DFT results

## PuSi (Pnma)
r²SCAN results
ρ_calc: 10.08 g/cm³
energy above the lowest-energy combination of other phases: -51 meV per atom
crystal binding energy relative to isolated atoms: 4.63 eV/atom
density of states at the Fermi energy: 0.40 per eV per atom
expt.: density = 10.15 g/cm³ (orthorhombic, B27 (FeB type), calculated from lattice constants, X-ray)

## cubic spinel CdIn₂O₄
r²SCAN results
ρ_calc: 6.93 g/cm³
energy above the lowest-energy combination of other phases: -17 meV per atom
crystal binding energy relative to isolated atoms: 4.14 eV/atom
expt.: density = 6.92 g/cm³ (spinel, powder)